Calculated properties

DD-RSH-CAM predicts that a silicon atom occupying a selenium lattice site in gamma-InSe in R3m, no. 160 (site 3a, first coordination shell 3 × In, average site–In distance 2.65 Å) has a transition level above valence band (0/-1) of 0.70 eV and a transition level below conduction band (0/-1) of 0.74 eV.